Computed values

Calculations on trigonal SrZrTeO6 (P312, no. 149) (P = 9 GPa) with HLE17 yield a computed band-gap energy of 3.6 eV.
Calculations on spinel MgV2O4 (Fd-3m) with DFT (r2SCAN) (remark: not the ground state) yield a computed band-gap energy of 0.0 eV.
With r2SCAN+SOC, we obtain for tetragonal Mn2Co4AlGe (P4/mmm, no. 123) a computed band-gap energy of 0.0 eV.
Calculations on orthorhombic AgC6F5 (Cmcm, no. 63) with r2SCAN+D3(BJ) yield a computed band-gap energy of 3.1 eV.
With rev-vdW-DF2, we obtain for monoclinic AlGa3Te3Se (Cm, no. 8) ((001) in-plane biaxial strain of -1%) a computed band-gap energy of 0.6 eV.
Experimentally, HgSe (F-43m) has a band gap of 0.0 eV (zero-gap material). With sX-LDA, we obtain for zinc-blende HgSe (F-43m, no. 216) a computed band-gap energy of 0.0 eV.
Experimentally, unstrained As2Se3 (amorphous) has an optical gap of 1.77 eV. Calculations on monoclinic As2Se3 (C2/m, no. 12) (+1% uniaxial deformation along [010]) with HSE06+D3 yield a computed band-gap energy of 1.0 eV.
Calculations on tetragonal Lu2ScO2 (I4/mmm, no. 139) (with the lattice vectors of Lu2BiO2) with HSEsol yield a computed band-gap energy of 0.0 eV.
In experiments on BaO (Fm-3m) at ambient pressure, the band gap is 4.2 eV (single crystal). With DD-PBE0, we obtain for NiAs-type BaO (P = 4 GPa) a computed band-gap energy of 4.2 eV.
Calculations on orthorhombic Mg2CuGaSe4 (Fmm2, no. 42) with ωB97X yield a computed band-gap energy of 6.8 eV.
With hybrid DFT (HSE06), we obtain for PbPd6Bi (Cmmm) (P4/mmm order) a computed band-gap energy of 0.0 eV.
Calculations on triclinic Sc2Si4O11 (P-1, no. 2) (+0.8% uniaxial deformation along [100]) with r2SCAN+D3(BJ) yield a computed band-gap energy of 4.7 eV.